Compound & Space group & Case & Method & Remark & Result & experiment \\
\hline
B2NP & Pmm2 & - & r²SCAN+D3(BJ) & - & hole mass (harmonic mean over directions) 0.473 m_e & - \\
WTe2 & - & sheet & DFT-LDA & - & hole mass (harmonic mean over directions) 0.416 m_e & - \\
orthorhombic Zr₂TiSiO₈ & Cmm2, #35 & - & GGA-PBEsol & - & hole mass (harmonic mean over directions) 2.344 m_e & - \\
Sn2GeSiO8 & P2/m & +1.5% biaxial strain in the (001) plane & GGA-PBE & - & hole mass (harmonic mean over directions) 1.560 m_e & - \\
trigonal B₂CS & P3m1, #156 & - & GGA-PBE & - & hole mass (harmonic mean over directions) 0.544 m_e & - \\
Mg3Zn2O5 & C2/m & +3% uniaxial strain along [001], other dimensions held & GGA-PBEsol & doubtful & hole mass (harmonic mean over directions) 0.985 m_e & - \\
WMo3S8 & P-6m2 & +1.5% uniaxial strain along [11-20] & PBE+D3(BJ) & - & hole mass (harmonic mean over directions) 0.682 m_e; energy relative to the unstrained cell 2.575 meV/atom; uniaxial stress, positive in tension 3.209 GPa & - \\
2H-CuGaO₂ & - & - & r²SCAN+D3(BJ) & doubtful & hole mass (harmonic mean over directions) 3.616 m_e & - \\
cubic ordered PbHf₀.₅Ti₀.₅O₃ & Fm3̄m, #225 & +1.2% uniaxial deformation along [110] & GGA-PBEsol & doubtful & hole mass (harmonic mean over directions) 0.440 m_e & - \\
rutile TiO₂ & - & - & rev-vdW-DF2 & - & hole mass (harmonic mean over directions) 2.802 m_e & TiO2 (anatase, I41/amd): hole mass = 0.8 m_e (298 K) \\
thortveitite-type In₂Si₂O₇ & - & - & GGA-PBEsol & doubtful & hole mass (harmonic mean over directions) 2.089 m_e & - \\
trigonal MgZn₂O₃ & P3m1, #156 & +0.75% isotropic strain within the (101̄0) plane & DFT-LDA & - & hole mass (harmonic mean over directions) 0.777 m_e & - \\
rhombohedral NaLaS₂ & R3̄m, #166 & - & revPBE & - & hole mass (harmonic mean over directions) 1.532 m_e & - \\
tetragonal ordered Na₃OBr₀.₅I₀.₅ & P4/mmm, #123 & +0.5% isotropic strain within the (100) plane & GGA-PBE & - & hole mass (harmonic mean over directions) 1.381 m_e; energy relative to the unstrained cell 0.177 meV/atom; mean in-plane stress, positive in tension 0.315 GPa & - \\
tetragonal ordered Ga₀.₅Al₀.₅P & P4̄m2, #115 & under biaxial strain of -2.4% in the (100) plane, other dimensions fixed & r²SCAN+D3(BJ) & - & hole mass (harmonic mean over directions) 0.304 m_e & - \\
t-ZrO₂ & - & +3.6% uniaxial deformation along [110] & r²SCAN & - & hole mass (harmonic mean over directions) 1.366 m_e & - \\
tetragonal LaYAl₂O₆ & P4/mmm, #123 & - & GGA-PBE & doubtful & hole mass (harmonic mean over directions) 0.852 m_e & - \\
tetragonal Ba₂ZrSnO₆ & P4/mmm, #123 & - & r²SCAN & doubtful & hole mass (harmonic mean over directions) 1.406 m_e & - \\
MgSn3Zn2O6 & P3m1 & - & vdW-DF-cx & doubtful & hole mass (harmonic mean over directions) 1.292 m_e & - \\
orthorhombic RbOH & Cmcm, #63 & sheared by +3% between the [010] and [001] axes & optB86b-vdW & - & hole mass (harmonic mean over directions) 1.925 m_e & - \\
rhombohedral LuAlO₃ & R32, #155 & - & revPBE & doubtful & hole mass (harmonic mean over directions) 1.651 m_e & - \\
W3MoSSe7 & P3m1 & +1% biaxial strain in the (0001) plane & GFN1-xTB (tight binding) & - & hole mass (harmonic mean over directions) 0.804 m_e; energy relative to the unstrained cell 2.213 meV/atom; mean in-plane stress, positive in tension 1.857 GPa & - \\
smithsonite (ZnCO3) & R-3c & at 5 GPa & GGA-PBEsol & - & hole mass (harmonic mean over directions) 1.624 m_e & - \\
rhombohedral In₃Al₄P₃As₄ & R3m, #160 & +0.8% isotropic strain within the (0001) plane & GGA-PBEsol & - & hole mass (harmonic mean over directions) 0.223 m_e; energy relative to the unstrained cell 1.364 meV/atom; mean in-plane stress, positive in tension 1.148 GPa & - \\